Crystal & Space group & Method & Mean distance from La to its 7 nearest neighbours [Å] & Mean distance from Y to its 7 nearest neighbours [Å] \\
\hline
La3YNi4 & Cm & r2SCAN & 2.977 & 2.951 \\